Simulation summary

Ti2BN (space group Cmcm), (001) surface, 6.0 Å film | PET-MAD-S 1.6 (machine-learned potential) | specific surface energy 3.25 J/m²
Ti3Se4 (space group C2/m), (010) surface, 5.2 Å film | optB88-vdW | DOS within ~0.2 eV of E_F 0.668 states/eV per atom
MgCd₃Zn₂O₆ (space group #6), neutral cadmium vacancy (site 3 of 3), 24-atom cell, from the pure elements | r2SCAN+D4 | formation energy E_f 5.50 eV
Cr₂Mn, thin (0001)-oriented layer, about 12 Å thick ({111} on the underlying cubic axes), with W for the outermost Cr | DFT-r2SCAN (remark: doubtful) | DOS within ~0.2 eV of E_F 0.581 states/eV per atom | spin polarisation near the Fermi level 58.94 % | largest atomic spin magnetic moment 3.072 μB